Simulation summary

Q: What does r2SCAN give for a (101) slab of YSbF8 (P2_1/m, no. 11) (outermost layer 2 F, subsurface 2 F and F, from the bulk band edges)?
A: The ionization energy is 9.98 eV.

Task: estimate the r2SCAN result for a (100) slab of Sc2MoO6 (P4_2/mnm, no. 136) (outermost layer O, subsurface 2 O, from the bulk band edges).
Answer: ionization energy 7.72 eV

Q: What does r2SCAN+rVV10 give for a (010) slab of Rb2SnAs2 (Ibam, no. 72) (outermost layer Rb, subsurface As, from the bulk band edges)?
A: The ionization energy is 2.94 eV.

Task: estimate the r2SCAN+U result for a (001) slab of Sr2MnTeO6 (I4/m, no. 87) (outermost layer a half layer of Sr, subsurface O, from the bulk band edges).
Answer: ionization energy 3.14 eV

Task: estimate the r2SCAN+rVV10 result for a (10-4) slab of Ba2SiTe2S2 (P2_1/m, no. 11) (outermost layer Ba0.5Te0.5 (out of Ba2SiTe2S2), subsurface a half layer of Ba2SiTe2S2, Ba1.5SiTe1.5S2 (out of Ba2SiTe2S2) and Ba2SiTe2S2, from the bulk band edges).
Answer: ionization energy 3.57 eV

Q: What does r2SCAN give for a (100) slab of SnO(SO4) (C2/c, no. 15) (outermost layer O, subsurface O and SnOS, from the bulk band edges)?
A: The ionization energy is 8.75 eV.

Task: estimate the r2SCAN result for a (110) slab of SrPdO3 (C222_1, no. 20) (outermost layer Sr, subsurface O, from the bulk band edges).
Answer: ionization energy 5.01 eV

Task: estimate the r2SCAN result for a (10-11) slab of KPO2NH (R-3, no. 148) (outermost layer O (out of O2N), subsurface H, PNH, ON (out of O2N) and O, from the bulk band edges).
Answer: ionization energy 7.83 eV

Task: estimate the r2SCAN result for a (101) slab of EuCuTeF (P4/nmm, no. 129) (outermost layer Te, subsurface CuF, from the bulk band edges).
Answer: ionization energy 3.64 eV

Q: What does r2SCAN give for a (110) slab of Sr2PtIrO6 (C2/m, no. 12) (outermost layer a half layer of Pt, subsurface O, from the bulk band edges)?
A: The ionization energy is 4.31 eV.

Task: estimate the r2SCAN result for the (001) surface of Ca3V2O8 (C2/m) (ending in Ca over 3 O, from the bulk band edges).
Answer: ionization energy 4.56 eV

Task: estimate the r2SCAN result for a (101) slab of Ti3Pt4Bi2Sb2 (I-42m, no. 121) (outermost layer Bi, subsurface Pt, from the bulk band edges).
Answer: ionization energy 4.51 eV